compound, case, functional, remark, result
antipolar orthorhombic (Pbca) ZrO2 with uncompensated vacancies on 3.12% of the O sites, "clamped to the polar phase's (001) plane at 0% biaxial strain, in its own lowest orientation, Zr32O62 cell", HSE06 on r2SCAN+rVV10 geometries, not checked against measurements, theoretical bandgap (counting any defect levels) 1.92 eV
a bilayer of GaSe-type In2SeTe (Se-In-In-Te from the bottom) on GaSe-type In2SeTe (Te-In-In-Se from the bottom) in AbbA BccB stacking, "sites lettered from the bottom, anions in capitals", HSE06 on r2SCAN+rVV10 geometries, not checked against measurements, theoretical bandgap 1.55 eV